bare (111) face of copper, reaction [C12H28NSi]* + Hf(NMe2)4 → NMe2* + [C12H28NSi]Hf(NMe2)3* (Hf(NMe2)4 = tetrakis(dimethylamido)hafnium) at a full inhibitor layer of (dimethylamino)dimethyl(octyl)silane (bound by SiMe2(nOct)(NMe2) → SiC12H28N* + ½ H2; 1.3 per nm²), 1.48 nm² surface unit cell
functional: r2SCAN+rVV10
remark: an unconfirmed saddle
Bader charge on the reacting Cu atom in the transition state: 0.14 e
Bader charge on the reacting Hf atom in the transition state: 2.42 e